According to r2SCAN, intermetallic ScFeCo2(110) (Fm-3m, No. 225) has an E_surf of 2.0 J/m^2. At the r2SCAN+rVV10 level, As2Se3(40-1) (C2/m, No. 12) shows an E_surf of 0.3 J/m^2. At the r2SCAN level, the (11-20) surface plane of Cu2InGaO4 (copper indium gallium oxide) (P-3m1, No. 164) shows an E_surf of 0.9 J/m^2. At the r2SCAN level, the (100) surface of La2Si7C5N4F2 (Cmc21) (remark: may be polar) shows an E_surf of 3.6 J/m^2.